Calculated properties

Calculations on W3ReC4 (space group P-6m2) with r²SCAN (remark: the crystal is unstable) yield an energy released upon reaction with solid Ni of 0.96 eV per Ni atom. With r²SCAN, we obtain for rhombohedral LaAlO3 (space group R-3c, rhombohedral) an energy released upon reaction with solid Ni of 0.00 eV per Ni atom and a relative mass increase Δm/m0 for the first Ni uptake step of 0.0 %.